Calculated properties

La2MgNi3Ge4 in P-4m2; r2SCAN; unscreened plasma energy of free electrons 4.19 eV; least unscreened plasma energy over polarisations 2.78 eV; lowest plasmon 14.92 eV; sunlight absorbed by an opaque piece 47 %; daylight through a 10 nm film 32 %; width of hyperbolic range 0.00 eV
monoclinic La2RuZn in P21/m, No. 11; r2SCAN; unscreened plasma energy of free electrons 3.02 eV; least unscreened plasma energy over polarisations 2.68 eV; lowest plasmon 12.07 eV; plasmonic quality −ε1/ε2 at 633 nm 0.09; sunlight absorbed by an opaque piece 39 %; daylight through a 10 nm film 19 %
hexagonal Y2Cu3Ga6 in P-62m, No. 189; r2SCAN; unscreened plasma energy of free electrons 4.12 eV; least unscreened plasma energy over polarisations 3.38 eV; lowest plasmon 14.20 eV; sunlight absorbed by an opaque piece 41 %; daylight through a 10 nm film 23 %; width of hyperbolic range 0.00 eV
La2ScZrSb4 in P2/m; r²SCAN+rVV10; unscreened plasma energy of free electrons 3.23 eV; least unscreened plasma energy over polarisations 3.12 eV; lowest plasmon 14.64 eV; sunlight absorbed by an opaque piece 58 %; daylight through a 10 nm film 32 %; width of hyperbolic range 0.00 eV
tetragonal LaCuIn6 in P4/mmm, No. 123; r2SCAN; unscreened plasma energy of free electrons 4.24 eV; least unscreened plasma energy over polarisations 3.41 eV; lowest plasmon 11.62 eV; plasmonic quality −ε1/ε2 at 633 nm 0.19; sunlight absorbed by an opaque piece 33 %; daylight through a 10 nm film 15 %
tetragonal Ti8PdCu3 in P4/mmm, No. 123; r2SCAN; unscreened plasma energy of free electrons 3.00 eV; least unscreened plasma energy over polarisations 1.99 eV; lowest plasmon 14.50 eV; plasmonic quality −ε1/ε2 at 633 nm 0.10; sunlight absorbed by an opaque piece 40 %; daylight through a 10 nm film 16 %
orthorhombic SrAu3 in Pmmm, No. 47; r2SCAN; unscreened plasma energy of free electrons 5.40 eV; least unscreened plasma energy over polarisations 3.66 eV; lowest plasmon 8.22 eV; plasmonic quality −ε1/ε2 at 633 nm 0.48; sunlight absorbed by an opaque piece 46 %; daylight through a 10 nm film 38 %
monoclinic Y4RuIn2 in C2/m, No. 12; r2SCAN; unscreened plasma energy of free electrons 2.78 eV; least unscreened plasma energy over polarisations 2.52 eV; lowest plasmon 12.19 eV; plasmonic quality −ε1/ε2 at 633 nm 0.10; sunlight absorbed by an opaque piece 45 %; daylight through a 10 nm film 29 %
TiRhCuZn in I-4m2; r2SCAN; unscreened plasma energy of free electrons 2.03 eV; least unscreened plasma energy over polarisations 1.37 eV; lowest plasmon 13.77 eV; sunlight absorbed by an opaque piece 44 %; daylight through a 10 nm film 19 %; width of hyperbolic range 0.00 eV
orthorhombic MgNiSb in Pnma, No. 62; r2SCAN; unscreened plasma energy of free electrons 4.14 eV; least unscreened plasma energy over polarisations 3.85 eV; lowest plasmon 15.09 eV; sunlight absorbed by an opaque piece 51 %; daylight through a 10 nm film 29 %; width of hyperbolic range 0.00 eV
monoclinic SrMg11Ag in C2/m, No. 12; r2SCAN; unscreened plasma energy of free electrons 4.87 eV; least unscreened plasma energy over polarisations 4.60 eV; lowest plasmon 10.33 eV; plasmonic quality −ε1/ε2 at 633 nm 1.5; sunlight absorbed by an opaque piece 18 %; daylight through a 10 nm film 25 %
tetragonal MnPdPt4As in P4/mmm, No. 123; r2SCAN; unscreened plasma energy of free electrons 5.19 eV; least unscreened plasma energy over polarisations 5.14 eV; lowest plasmon 21.38 eV; plasmonic quality −ε1/ε2 at 633 nm 0.13; sunlight absorbed by an opaque piece 38 %; daylight through a 10 nm film 16 %
monoclinic Nb7Ga3 in C2/m, No. 12; r2SCAN; unscreened plasma energy of free electrons 2.90 eV; least unscreened plasma energy over polarisations 2.65 eV; lowest plasmon 19.79 eV; sunlight absorbed by an opaque piece 39 %; daylight through a 10 nm film 16 %; width of hyperbolic range 0.00 eV
hexagonal MgHf4SnC2 in P-6m2, No. 187; r2SCAN; unscreened plasma energy of free electrons 3.81 eV; least unscreened plasma energy over polarisations 1.64 eV; lowest plasmon 17.16 eV; plasmonic quality −ε1/ε2 at 633 nm 0.26; sunlight absorbed by an opaque piece 46 %; daylight through a 10 nm film 33 %
monoclinic VMoRh3 in C2/c, No. 15; r2SCAN; unscreened plasma energy of free electrons 5.01 eV; least unscreened plasma energy over polarisations 3.90 eV; lowest plasmon 9.85 eV; plasmonic quality −ε1/ε2 at 633 nm 0.11; sunlight absorbed by an opaque piece 31 %; daylight through a 10 nm film 8 %
tetragonal CaAgZnSn2 in I-4m2, No. 119; r2SCAN; unscreened plasma energy of free electrons 4.56 eV; least unscreened plasma energy over polarisations 3.85 eV; lowest plasmon 12.29 eV; sunlight absorbed by an opaque piece 46 %; daylight through a 10 nm film 25 %; width of hyperbolic range 0.28 eV